At the LDA on r²SCAN+rVV10 geometries level, a wurtzite Al0.67Sc0.33N(0001) film sandwiched between two Pt(111) electrodes under short-circuit boundary conditions (8 cation planes thick, ordered alloy with zigzag chains of the rarer cation, fcc Pt strained to fit the film, abrupt single-domain model, with Si in place of all the outermost cations at its top interface, polarized away from the top interface) (remark: not checked against measurements) shows a Φ_n(top interface) − Φ_n(stoichiometric top interface) of -0.13 eV. At the RPBE on r²SCAN+rVV10 geometries level, a short-circuited Mo(110)/Hf0.5Zr0.5O2(001)/Mo(110) capacitor with a polar Pca2_1 film (8 cation planes thick, ordered alloy, bcc Mo strained to fit the film, abrupt single-domain model, polarization counted from cubic fluorite, with 1/2 O added and 1/2 H added for each outermost cation at its top interface, polarized toward the top interface) (remark: not checked against measurements) shows a Φ_n(top interface) − Φ_n(stoichiometric top interface) of 0.09 eV. At the r²SCAN+rVV10 level, a short-circuited W(110)/Hf0.5Zr0.5O2(001)/W(110) capacitor with a polar Pca2_1 film (8 cation planes thick, ordered alloy, bcc W strained to fit the film, abrupt single-domain model, polarization counted from cubic fluorite, with 1/6 O removed for each outermost cation at its top interface, polarized away from the top interface) (remark: not checked against measurements) shows a Φ_n(top interface) − Φ_n(stoichiometric top interface) of -0.06 eV. According to TASK on r²SCAN+rVV10 geometries, a shorted capacitor of polar (Pca21) Hf0.5Zr0.5O2 (001) between Ti-ended TiN(111) electrodes (8 cation planes thick, ordered alloy, rock-salt TiN strained to fit the film, abrupt single-domain model, polarization counted from cubic fluorite, with 1/2 O removed for each outermost cation at its top interface, polarized away from the top interface) (remark: not checked against measurements; the film became distorted at an interface; the reference film became distorted at an interface) has a Φ_n(top interface) − Φ_n(stoichiometric top interface) of 0.21 eV. According to RPBE on r²SCAN+rVV10 geometries, a short-circuited Ru(0001)/Hf0.5Zr0.5O2(111)/Ru(0001) capacitor with a polar Pca2_1 film (6 cation planes thick, ordered alloy, hcp Ru strained to fit the film, abrupt single-domain model, polarization counted from cubic fluorite, with W in place of all the outermost cations and 1 O added for each outermost cation at its top interface, polarized toward the top interface) (remark: not checked against measurements; the film became distorted at an interface) has a Φ_n(top interface) − Φ_n(stoichiometric top interface) of -0.56 eV. According to LDA on r²SCAN+rVV10 geometries, a wurtzite Al0.67Sc0.33N(0001) film sandwiched between two Al(111) electrodes under short-circuit boundary conditions (8 cation planes thick, ordered alloy with zigzag chains of the rarer cation, fcc Al strained to fit the film, abrupt single-domain model, with 1 N added for each outermost cation at its top interface, polarized away from the top interface) (remark: not checked against measurements; an electrode reconstructed; an electrode reconstructed in the reference capacitor) has a Φ_n(top interface) − Φ_n(stoichiometric top interface) of 0.44 eV. According to PBEsol on r²SCAN+rVV10 geometries, a capacitor at V = 0 (film: wurtzite Al0.67Sc0.33N (0001), both electrodes: TiN (111) with Ti termination) (8 cation planes thick, ordered alloy with zigzag chains of the rarer cation, rock-salt TiN strained to fit the film, abrupt single-domain model, with 1 N added for each outermost cation at its top interface, polarized away from the top interface) (remark: not checked against measurements; the electrode is strained by up to 5.6%; an electrode reconstructed) has a Φ_n(top interface) − Φ_n(stoichiometric top interface) of 1.23 eV. At the TASK on r²SCAN+rVV10 geometries level, a P4mm BaTiO3(001) ferroelectric capacitor with SrO-terminated SrRuO3(001) top and bottom electrodes in short circuit (17 cation planes thick, ending in TiO2, cubic perovskite SrRuO3 strained to fit the film, abrupt single-domain model, with Hf in place of all the outermost cations at its top interface, polarized toward the top interface) (remark: not checked against measurements) shows a Φ_n(top interface) − Φ_n(stoichiometric top interface) of 0.03 eV.